First-principles data

| compound | space group | functional | lowest ω$_{opt}$(Γ) (< 0 if imaginary) [1/cm] |
|---|---|---|---|
| Ta-Rh compound TaRh | P4/mmm, tetragonal | GGA-PBEsol | 139.1 |
| Ti-Ru-Ga compound Ti$_{2}$Ru$_{3}$Ga | P$\bar{3}$m1, trigonal | MACE-MPA-0 (machine-learned potential) | 106.7 |